PBEsol on r²SCAN geometries gives amorphous W39Si23N38 with one W atom replaced by Sn (sample mean, one value per site) (remark: not checked against measurements; a learned potential made the glass; some hops end in hardly any well; only 1 site gave a value; sites were chosen for an easy hop of the host's atom) a Q − Q_self for the vacancy hop, with W as the self-diffusing atom (barrier difference less binding) of -0.08 eV.